First-principles data

Al5As3InP3 (P3m1), tin substituting for aluminum (site 4 of 5), 20% Sn-doped | PBEsol | density of states within about 0.4 eV of the Fermi energy: 0.308 states/eV per atom
Ti2AlN (P63/mmc) | r2SCAN | cell parameter a: 2.977 Å | c-axis length: 13.62 Å [measured: a = 2.989, c = 13.614 Å (H phase, 298 K)]